First-principles data

PET-MAD-S 1.6+D3(BJ) (machine-learned potential) run on Ga4Al4TeSe7 in P3m1 (remark: without LO-TO splitting) finished: highest phonon wavenumber at q = 0 (without LO–TO splitting) = 441 cm-1
HSE run on Nb2BC in Amm2, in the unit cell of V2BC (remark: without LO-TO splitting) finished: highest phonon wavenumber at q = 0 (without LO–TO splitting) = 843 cm-1
GGA-PBEsol run on ScTiW4 in F-43m (remark: without LO-TO splitting) finished: highest phonon wavenumber at q = 0 (without LO–TO splitting) = 278 cm-1
PET-MAD-S 1.6 (machine-learned potential) run on Mg2Au3Sb in P-3m1 (remark: without LO-TO splitting) finished: highest phonon wavenumber at q = 0 (without LO–TO splitting) = 251 cm-1